First-principles data

## Y4GeSnSe2 in I-4m2, no. 119, neutral Ge monovacancy (VGe), 32-atom cell
r2SCAN meta-GGA results
average outward breathing displacement of the defect's nearest neighbours: 0.111 Å
maximum host-atom displacement Δr_max: 0.138 Å